1. PbSi5Ge6 [P3m1], Sb substituting for Ge (site 2 of 6), 1 in 18: AM05 (remark: doubtful) electronic density of states near the Fermi level (within about 0.4 eV) 0.214 states/eV per atom
2. SnInAg6 [P4/mmm, tetragonal], Hg substitutional on In, 1 in every 4 substituted: DFT (PBE) (remark: doubtful: the k-mesh, or the interpolation on it, may be too coarse) electronic density of states near the Fermi level (within about 0.4 eV) 0.276 states/eV per atom
3. Zr2Hf2C3N [R3m, rhombohedral], neutral vacancy on the C sublattice (next to 3 Hf and 3 Zr), cell size N_atoms = 32: r2SCAN meta-GGA electronic density of states near the Fermi level (within about 0.4 eV) 0.204 states/eV per atom
4. Li2Si [R-3m, rhombohedral], Ag substitutional on Li (13-fold site), with 25% silver: LAK electronic density of states near the Fermi level (within about 0.4 eV) 0.185 states/eV per atom